* PbNd₃Hf₃SbO₁₄ [P3₁21]: hybrid DFT (HSE06) (remark: 4f levels left out) calculated band gap 4.6 eV
* B2 ScCo: DFT (r2SCAN) shear modulus 66 GPa, Young's modulus 163 GPa